crystal, space group, system, method, result
KMo6S8, R-3, "(11-20) surface, ending in S over MoS", DFT-r2SCAN, outer atoms move out from slab middle (S) 0.04 Å
triclinic barium zinc pyrophosphate (BaZnP2O7), P-1, "(010) surface plane, O-terminated, with O and O beneath", DFT-r2SCAN, outer atoms move out from slab middle (O) -0.06 Å
cubic MoZn7, Fm-3m, "(100) surface plane, terminated by half a plane of Zn, with MoZn3 beneath", DFT-r2SCAN, outer atoms move out from slab middle (Zn) -0.33 Å
orthorhombic LiSr2NH2, Pnma, "(001) surface plane, terminated by H (out of LiH), with Li (out of LiH) and Sr beneath", DFT-r2SCAN, outer atoms move out from slab middle (H) -0.35 Å
NaHgPO4, Cmcm, "(010) surface, ending in half a plane of O over Hg", DFT-r2SCAN, outer atoms move out from slab middle (O) -0.03 Å
hexagonal Y3Mg3PdGa2, P-62m, "(10-10) surface plane, Y-terminated, with Ga beneath", DFT-r2SCAN, outer atoms move out from slab middle (Y) -0.15 Å
Ti2Se, Pnnm, "(100) surface, ending in Se over TiSe", DFT-r2SCAN, outer atoms move out from slab middle (Se) 0.03 Å
monoclinic SrLaO, C2/m, "(20-1) surface plane, O-terminated, with SrLa beneath", r2SCAN+rVV10, outer atoms move out from slab middle (O) -0.02 Å
tetragonal Rb2Cu2TiS4, P42/mcm, "(100) surface plane, terminated by half a plane of Cu, with Rb beneath", DFT-r2SCAN, outer atoms move out from slab middle (Cu) -0.34 Å
hexagonal TbIrIn, P-62m, "(10-10) surface plane, Tb-terminated, with Ir beneath", DFT-r2SCAN, outer atoms move out from slab middle (Tb) -0.21 Å
Ti4ZnN2, Cmcm, "(130) surface, ending in Zn over 3 Ti", DFT-r2SCAN, outer atoms move out from slab middle (Zn) 0.14 Å
tetragonal CaPt2Si2, P4/nmm, "(101) surface plane, terminated by half a plane of Ca, with PtSi beneath", DFT-r2SCAN, outer atoms move out from slab middle (Ca) -0.28 Å
smithsonite (zinc carbonate), R-3c, "(01-18) surface plane, O-terminated, with ZnCO beneath", DFT-r2SCAN, outer atoms move out from slab middle (O) -0.09 Å
half-Heusler ZrCoBi, -, "(100) surface plane, terminated by half a plane of Co, with ZrBi beneath", DFT-r2SCAN, outer atoms move out from slab middle (Co) -0.39 Å
monoclinic CuAl, C2/m, "(001) surface plane, Al-terminated, with Cu beneath", DFT-r2SCAN, outer atoms move out from slab middle (Al) 0.05 Å
CaZn2P2, P-3m1, "(10-12) surface, ending in P over Zn", DFT-r2SCAN, outer atoms move out from slab middle (P) 0.00 Å